Computed values

Task: estimate the DFT-PBE result for ZnSiO3 (space group Cm) (remark: doubtful: the result may have an error that comes from the set-up or the analysis).
Answer: mean distance from the Si site to its first shell of neighbours 1.836 Å

Q: What does DFT-PBE give for AuCuSi4Sn4 (space group C2)?
A: The mean distance from the Si site to its first shell of neighbours is 3.130 Å.